Calculated properties

formula  symmetry  functional  result
orthorhombic RbNiThS3  Cmcm  r²SCAN+rVV10  magnitude of the Ni quadrupole coupling constant 67.4 MHz; highest-frequency Ni NQR line 37.9 MHz; electric field gradient V_zz at Th 21.7 ×10²¹ V/m²; Th-site field-gradient asymmetry parameter 0.41; magnitude of the Th quadrupole coupling constant 1633 MHz; highest-frequency Th NQR line 475 MHz
tetragonal Na3Li2I3Br2  I4/mmm  r²SCAN+rVV10  magnitude of the Br quadrupole coupling constant 21.0 MHz; highest-frequency Br NQR line 10.5 MHz
monoclinic Cs3Rb2KH6  C2/m  r²SCAN+rVV10  magnitude of the K quadrupole coupling constant 1.12 MHz; highest-frequency K NQR line 0.569 MHz
VCr2Pd9  P4/mmm  r2SCAN  magnitude of the Cr quadrupole coupling constant 1.08 MHz; highest-frequency Cr NQR line 0.542 MHz
Ti4NbBi4  I4/m  r2SCAN  magnitude of the Nb quadrupole coupling constant 36.9 MHz; highest-frequency Nb NQR line 6.15 MHz; electric field gradient V_zz at Bi -32.7 ×10²¹ V/m²; Bi-site field-gradient asymmetry parameter 0.15; magnitude of the Bi quadrupole coupling constant 333 MHz; highest-frequency Bi NQR line 55.4 MHz
orthorhombic SrCoIn4  Pmma  r2SCAN  magnitude of the Co quadrupole coupling constant 12.2 MHz; highest-frequency Co NQR line 2.58 MHz
KGdBeF6  P21/m  r2SCAN  magnitude of the Gd quadrupole coupling constant 281 MHz; highest-frequency Gd NQR line 149 MHz; electric field gradient V_zz at Be -0.079 ×10²¹ V/m²; Be-site field-gradient asymmetry parameter 0.78; magnitude of the Be quadrupole coupling constant 0.101 MHz; highest-frequency Be NQR line 0.056 MHz
MgCuAl  Cmcm  r2SCAN  magnitude of the Cu quadrupole coupling constant 5.47 MHz; highest-frequency Cu NQR line 2.74 MHz; electric field gradient V_zz at Al 3.32 ×10²¹ V/m²; Al-site field-gradient asymmetry parameter 0.24; magnitude of the Al quadrupole coupling constant 11.8 MHz; highest-frequency Al NQR line 3.49 MHz
hexagonal LaMgGa  P-62m  r2SCAN  magnitude of the Mg quadrupole coupling constant 2.21 MHz; highest-frequency Mg NQR line 0.652 MHz
orthorhombic BaCo2Ge2  Fddd  r2SCAN  magnitude of the Co quadrupole coupling constant 33.2 MHz; highest-frequency Co NQR line 6.51 MHz; electric field gradient V_zz at Ge 10.8 ×10²¹ V/m²; Ge-site field-gradient asymmetry parameter 0.40; magnitude of the Ge quadrupole coupling constant 51.4 MHz; highest-frequency Ge NQR line 8.46 MHz
Ti2TaPd9  P4/mmm  r2SCAN  magnitude of the Ta quadrupole coupling constant 40.1 MHz; highest-frequency Ta NQR line 8.60 MHz
Pd3AuBi6Sb2  R-3  r²SCAN+rVV10  magnitude of the Bi quadrupole coupling constant 149 MHz; highest-frequency Bi NQR line 23.9 MHz; electric field gradient V_zz at Sb 8.14 ×10²¹ V/m²; Sb-site field-gradient asymmetry parameter 0.00; magnitude of the Sb quadrupole coupling constant 107 MHz; highest-frequency Sb NQR line 32.1 MHz
rhombohedral RaSiH6  R-3m  r2SCAN  magnitude of the H quadrupole coupling constant 0.069 MHz; highest-frequency H NQR line 0.055 MHz
CaCo  R-3m  r²SCAN+rVV10  magnitude of the Co quadrupole coupling constant 4.40 MHz; highest-frequency Co NQR line 0.944 MHz
tetragonal Sc9MgIn2  P4/mmm  r2SCAN  magnitude of the In quadrupole coupling constant 15.4 MHz; highest-frequency In NQR line 2.57 MHz
tetragonal LaIrAs  I41md  r2SCAN  magnitude of the As quadrupole coupling constant 14.9 MHz; highest-frequency As NQR line 7.44 MHz
tetragonal La2In8Al  P4/mmm  r2SCAN  magnitude of the Al quadrupole coupling constant 0.827 MHz; highest-frequency Al NQR line 0.248 MHz
trigonal MgZnSeS  P3m1  r2SCAN  magnitude of the Zn quadrupole coupling constant 0.432 MHz; highest-frequency Zn NQR line 0.130 MHz; electric field gradient V_zz at Se 12.1 ×10²¹ V/m²; Se-site field-gradient asymmetry parameter 0.00; electric field gradient V_zz at S -5.24 ×10²¹ V/m²; S-site field-gradient asymmetry parameter 0.00
tetragonal Gd2VZnAs2O2  P-4m2  r2SCAN  magnitude of the V quadrupole coupling constant 0.689 MHz; highest-frequency V NQR line 0.148 MHz; electric field gradient V_zz at Zn 2.45 ×10²¹ V/m²; Zn-site field-gradient asymmetry parameter 0.20; magnitude of the Zn quadrupole coupling constant 7.22 MHz; highest-frequency Zn NQR line 2.15 MHz
orthorhombic YCo2AsN  Cmcm  r2SCAN  magnitude of the N quadrupole coupling constant 0.389 MHz; highest-frequency N NQR line 0.343 MHz
monoclinic C12H6O2S2  P21/c  r²SCAN+rVV10  magnitude of the S quadrupole coupling constant 31.5 MHz; highest-frequency S NQR line 17.6 MHz
NaU2O2Br6  Immm  r²SCAN+rVV10  magnitude of the O quadrupole coupling constant 1.13 MHz; highest-frequency O NQR line 0.340 MHz
monoclinic Sc2Zr2N3  C2/m  r2SCAN  magnitude of the Zr quadrupole coupling constant 27.1 MHz; highest-frequency Zr NQR line 8.13 MHz
rhombohedral SrAu6Ge  R-3m  r2SCAN  magnitude of the Ge quadrupole coupling constant 66.0 MHz; highest-frequency Ge NQR line 11.0 MHz